Simulation summary

| crystal | space group | case | theory | remark | result | expt. |
|---|---|---|---|---|---|---|
| SnCoLaN | P4/nmm, no. 129 | - | SOGGA | - | calculated energy gap 0.00 eV | - |
| (0001)-oriented Mo₄Ta₃ surface | R3̄m, no. 166 | 6.5 Å thick film | DFT (PBEsol) | - | work function Φ 3.87 eV | - |
| Sn₃HfS₅Se₃ | Pm, no. 6 | neutral Vac_{S} defect (site 2 of 5), 36-atom cell, chemical potentials of the pure elements | r²SCAN+D3(BJ) | - | formation energy 3.08 eV | - |
| (001)-oriented Al₂CoY surface | Cmcm, no. 63 | 10.5 Å thick film | DFT (r2SCAN) | - | average distance from each atom to its closest neighbor 2.480 Å; height difference between the highest and lowest nuclei in the film 9.422 Å; minimum nearest-neighbour distance 2.354 Å | - |
| Pt₂VS₄Te₂ | C2/m, no. 12 | isolated sheet, 2L | r²SCAN+D3(BJ) | - | cleaving energy 0.39 J m-2 | - |
| Sn₂Zn₂Ba₃ | C2/m, no. 12 | neutral Vac_{Zn} defect, 28-atom cell, chemical potentials of the pure elements | hybrid DFT (HSE06) | doubtful: it includes the strain energy of another functional's geometry | formation energy 0.49 eV | - |
| Al₂TaTiC₄ | C2/m, no. 12 | - | DFT (PBEsol) | - | mean density of states in a window of roughly ±0.2 eV centred on EF 0.329 states/eV per atom | - |
| Al₄Ni₃Co | Pmmm, no. 47 | Cd_{Al} defect (next to 4 Co and 4 Ni), 1 out of 16 | AM05 | - | mean density of states in a window of roughly ±0.4 eV centred on EF 0.533 states/eV per atom | - |
| ZnNi₆Mo | P4/mmm, no. 123 | - | DFT (r2SCAN) | - | a-axis lattice constant 3.570 Å; unit-cell edge length c 7.072 Å; ρ 9.458 g/cm^3; average distance from each atom to its closest neighbor 2.509 Å; average distance d_avg from Ni to the 12 nearest atoms 2.517 Å | - |
| (100)-oriented PtK₂RbO₄ surface | I4̄m2, no. 119 | 12.7 Å thick film | r²SCAN+D3(BJ)-ATM | - | mean density of states in a window of roughly ±0.2 eV centred on EF 1.461 states/eV per atom | - |
| LiBa2AgP2 | P-6m2 | Pd substituting for Li, 1 in 4 | SOGGA | - | ΔE_sub 0.25 eV | - |
| (100)-oriented PtTi₂Si₂ surface | P4/mbm, no. 127 | 12.4 Å thick film | DFT (PBEsol) | - | mean density of states in a window of roughly ±0.2 eV centred on EF 0.765 states/eV per atom | - |
| Nb₂HfSnS₈ | P2/m, no. 10 | neutral Vac_{Nb} defect (site 1 of 2), 24 atoms per supercell | HSE06+D3(BJ) | doubtful: the cell, or its vacuum, may be too small for this result | mean density of states in a window of roughly ±0.4 eV centred on EF 0.328 states/eV per atom | - |
| Al₂Ni₂PtCo | P4mm, no. 99 | - | DFT (r2SCAN) | - | frequency of the lowest Γ-point optical mode (negative values denote imaginary frequencies) 113.7 1/cm | - |
| B2NP | P-4m2 | (100) surface, 4.3 Å film | hybrid DFT (HSE06) | doubtful | work function Φ 5.66 eV | - |
| Ca₃SiO | Pnma, no. 62 | - | DFT (r2SCAN) | - | E_form -1.64 eV/atom | - |
| (110)-oriented CaSr₄Te₅ surface | I4/mmm, no. 139 | 9.8 Å thick film | DFT (r2SCAN) | - | CBM depth below vacuum 2.40 eV | - |
| Ga4AlAsSb4 | Cm | neutral Ga vacancy (site 2 of 4), 30-atom cell, from the pure elements | DFT (r2SCAN) | - | formation energy 2.81 eV | - |
| Ni7Cu2 | P-31m | (11-20) surface, 8.5 Å film | DFT (r2SCAN) | - | mean density of states in a window of roughly ±0.2 eV centred on EF 0.966 states/eV per atom; electron spin polarization in an energy window around EF -68.25 %; maximum local spin moment 0.863 μB | - |
| Al₃Cu₂Sc | P6/mmm, no. 191 | - | r²SCAN+SOC | - | volume 15.6 Å³ per atom | - |
| (112̄0)-oriented GaHf₂N surface | R3m, no. 160 | 6.3 Å thick film | DFT (r2SCAN) | - | E_surf 1.95 J m-2 | - |
| (110)-oriented IrTaTi₂ surface | P4/mmm, no. 123 | 4.4 Å thick film | DFT (LDA) | - | work function Φ 4.48 eV | - |
| zirconium(IV) nitride (Zr₃N₄) | R3̄m, no. 166 | neutral Vac_{N} defect (4-fold site), nitrogen-rich, 28 atoms/cell | BEEF-vdW | doubtful: it includes the strain energy of another functional's geometry | formation energy 2.03 eV | - |
| LiNbO3-type lithium tantalate | - | Pb_{Ta} defect, 1 out of 8 | hybrid DFT (HSE06) | - | calculated widest band gap in the vicinity of the Fermi level 3.510 eV; calculated E_LUMO − E_HOMO 0.243 eV; total spin moment ms of the cell 1 μB; maximum local spin moment 0.189 μB | undoped LiTaO3 (R3c): band gap = 4.7 eV |